Simulation summary

* ZnNi5 in P-62m, using the MgNi5 cell parameters: MS-PBEl total magnetic moment per atom 0.44 μB/atom
* Y2V2O7 in Fd-3m, at 1.5 GPa: DFT (r2SCAN) total magnetic moment per atom 0.18 μB/atom
* Co3SiGe2 in P-3m1: MS1 total magnetic moment per atom 0.45 μB/atom
* LiLa2FeO6 in R-3, +0.75% uniaxial deformation along [0001]: LDA+U (remark: not the ground state) total magnetic moment per atom 0.30 μB/atom
* FeCoPd4Ni10 in C2/m: BEEF-vdW total magnetic moment per atom 0.73 μB/atom
* Ti2WCr3 in P4/mmm: vdW-DF-cx total magnetic moment per atom 0.23 μB/atom
* MgLa2CoCu in P4/mmm, using the MgLa2CoAg cell parameters: AM05 total magnetic moment per atom 0.00 μB/atom
* Fe7Al2 in P-3m1, at 2.5 GPa: DFT (r2SCAN) total magnetic moment per atom 1.83 μB/atom
* Cr5NiSe8 in P2/m, on the lattice of Cr5NiS8: DFT (r2SCAN) (remark: doubtful) total magnetic moment per atom 1.00 μB/atom
* Hf2FeIr3 in Cmmm: hybrid DFT (HSE06) total magnetic moment per atom 0.51 μB/atom
* Ti3Cu2In3 in P-62m, under biaxial strain of -0.8% in the (0001) plane: rVV10 total magnetic moment per atom 0.07 μB/atom
* MnNiGa in P63/mmc: r²SCAN-L total magnetic moment per atom 1.10 μB/atom
* TiScBr6 in R-3: r²SCAN+D3(BJ) total magnetic moment per atom 0.12 μB/atom
* inverse Heusler Mn2CoAl, +1.8% shear deformation between [110] and [001]: DFT (r2SCAN) total magnetic moment per atom 2.00 μB/atom [experiment: unstrained Mn2CoAl (inverse Heusler, F-43m): saturation moment per atom 0.5 μB]
* NbCo2 in P63/mmc, uniaxial strain ∥ [0001]: -1.5%, transverse dimensions constant: DFT (PBEsol) total magnetic moment per atom 0.25 μB/atom
* Sc2NiAlO6 in R3: mBEEF total magnetic moment per atom 0.10 μB/atom